Simulation summary

* orthorhombic tridymite (silica) (C2221), (110)-oriented surface, 13.2 Å slab: PBE+D3(BJ) electron affinity χ 5.0 eV [experiment: SiO2 (amorphous): electron affinity 0.9 eV (298 K)]
* Zn5SeTe4 (R3m): SevenNet-0 (machine-learned potential) lowest zone-centre optic mode frequency (negative when imaginary) 27.75 cm-1
* 4H-copper, neutral V_{Cu} defect (site 1 of 2), 36-atom simulation cell: rSCAN average DOS within approximately ±0.4 eV of the Fermi level 0.275 states/eV per atom
* Ge3Si3N8 (P-6), In_{Si} defect, site fraction 1/6: r2SCAN (remark: doubtful) total spin magnetic moment of the cell 1 μ_B
* AuAl, thin (001)-oriented layer, approximately 12 Å thick, with Cd on the outermost Al sites: PBEsol average DOS within approximately ±0.2 eV of the Fermi level 0.292 states/eV per atom
* Sb4SeTe5 (Cm), (010)-oriented surface, 6.3 Å slab: PBE E_surf 0.3 J m-2
* fcc indium, Ag_{In} defect, site fraction 1/27: PBEsol average DOS within approximately ±0.4 eV of the Fermi level 0.455 states/eV per atom
* MgZnI4 (P2/m): rev-vdW-DF2 calculated E_g^dir 2.240 eV
* Al2PBi (R3m): PBE lattice parameter a 4.199 angstrom, unit cell dimension c 20.78 angstrom, density 4.615 g/cm3, mean nearest-neighbour distance 2.490 angstrom, average distance from P to its 4 nearest neighbors 2.481 angstrom
* ZrCoH3 (Cmcm), (100) surface, 3.5 Å film: PBEsol geometric slab thickness excluding atomic radii 2.211 angstrom, minimum nearest-neighbour distance 1.620 angstrom
* germanium (Ge): CHGNet 0.3.0 (machine-learned potential) compression modulus 54 GPa [experiment: bulk modulus 75.2 GPa (single crystal, 298 K, from single-crystal stiffnesses)]
* NaCl-type scandium monocarbide, (001)-oriented surface, 4.6 Å slab: PBEsol E_surf 1.5 J m-2